Computed values

Task: estimate the r²SCAN result for tetragonal W3B2 (#127) (remark: −1.62 eV on another face).
Answer: adsorption energy of NH3 by r2SCAN -1.26 eV

Q: What does r²SCAN give for monoclinic Ag2CdSnSe3S (010) (#8)?
A: The adsorption energy of NH3 by r2SCAN is -1.11 eV.

Q: What does r²SCAN give for cubic Sr3Ru4Ge4 (110) (#217)?
A: The adsorption energy of NH3 by r2SCAN is -0.91 eV.

Q: What does r²SCAN give for tetragonal HfTi3As2 (001) (#107) (slab: large)?
A: The adsorption energy of NH3 by r2SCAN is -1.08 eV.

Task: estimate the r²SCAN result for tetragonal W2AlB2 (#127) (remark: −1.42 eV on another face).
Answer: adsorption energy of NH3 by r2SCAN -1.17 eV

Task: estimate the r²SCAN result for tetragonal Tb5Pd2Sb (001) (#140).
Answer: adsorption energy of NH3 by r2SCAN -1.13 eV